{"compound": "CaFeOTe", "space_group": "P2_1/m", "system": "-2% (001) biaxial strain", "method": "DFT-HSE06", "maximum local spin moment [μB]": 3.524}
{"compound": "VNbO4", "space_group": "P-421m", "method": "DFT-r2SCAN", "maximum local spin moment [μB]": 1.799}
{"compound": "TlCrO2Cl2", "space_group": "Pmm2", "system": "↑↓↑↓ spin stacking of (100) planes", "method": "rVV10", "maximum local spin moment [μB]": 2.455, "total energy with respect to the ferromagnetically initialized calculation [meV per Cr atom]": -15.69}
{"compound": "intermetallic VAu2", "space_group": "Cmcm", "system": "-1.5% equibiaxial strain in (001), other strain components zero", "method": "DFT-PBEsol", "maximum local spin moment [μB]": 1.766, "mean biaxial stress (tension positive) [GPa]": -6.977}